Computed values

| compound | space group | system | theory | bulk modulus B [GPa] |
|---|---|---|---|---|
| RuNiCuAl3 | Amm2 | - | PET-OMat-S (machine-learned potential) | 157 |
| PtSb | P6_3/mmc, #194 | in the PtBi lattice | MACE-MPA-0 (machine-learned potential) | 76 |
| Ag2CuSn | I-4m2 | - | MACE-MPA-0 (machine-learned potential) | 73 |
| Hf3Co3GeSi2 | P-6, #174 | - | SevenNet-l3i5 (machine-learned potential) | 177 |